Simulation summary

La2ON [P4/mmm] / r2SCAN / magnetization M: 0.0 μB per atom
GaAs, doped with 10^20.7 cm⁻³ Zn, grown at 1000 °C with anion share 0.8 and 10^−2 bar of hydrogen, annealed at 500 °C / VASP (PBEsol with hybrid band edges) / log₁₀ of the hole density in cm⁻³: 20.37 / base-10 logarithm of the equilibrium solubility in cm⁻³: 20.49 / chemical potential excess over saturation: 0.0563 eV
Na4CO4 [C2/c] / r2SCAN / calculated density: 2.75 g/cm³ / energy relative to the most stable decomposition products: 88 meV atom⁻¹ / cohesive energy per atom: 4.20 eV per atom
Ba2ZnBiN [P21/m] / r2SCAN+rVV10 / mean atomic volume: 29 A^3/atom